Simulation summary

| Formula | Space group | System | Method | Result |
|---|---|---|---|---|
| vacancy (CN = 4 site) neighboring Sn and Sc (Y₂O₃ host, Δμ(O) = −2 eV) | - | - | HSE06 | first-electron trap depth 3.08 eV; vertical trap depth of the first electron 4.63 eV; effective correlation energy U -0.297 eV |
| benitoite-type BaO₉Si₄ | - | - | r²SCAN | heat of formation -3.10 eV atom⁻¹ |
| BAs (dopant: Be, doping density: 10^19.34/cm³, growth: 875 °C at anion share 0) | - | - | r²SCAN | base-10 logarithm of the hole concentration per cm³ 19.34; acceptor binding energy 0.0464 eV; log₁₀(solubility/cm⁻³) 19.47; solute supersaturation Δμ -0.0603 eV |
| As₂KNi₂ | I4/mmm | - | r²SCAN | heat of formation -0.44 eV atom⁻¹ |
| Ru: the Ru(0001) surface with 2 C and 2 O added, structure e8f01d | - | - | PBEsol | total energy change from the initial state -0.76 eV |
| Ni₉S₁₀ | P3̄m1 | (0001) slab, no spin | PBE | E_surf 0.01 J/m^2 |
| BNi₆Si₂ | P6̄2m | - | r²SCAN | calculated Eg 0.00 eV |
| Ba₅Ga₂Ni₃O₁₄ | P3̄m1 | element: O, temperature: 1200, vacancies: 2 | PET-MAD corrected by r²SCAN+U, by classical dynamics | log10 O self-diffusivity (or upper limit) in MD simulations with a DFT-corrected force field at T = 1200 K and 2% O-site vacancy concentration -6.39 cm²/s; log₁₀ of the 1200 K O ionic conductivity σ (O vacancy fraction 2%, may be an upper limit) -0.88 log₁₀ of S/cm; activation energy for O diffusion with 2% O vacancies from MD with a DFT-corrected potential 0.35 eV |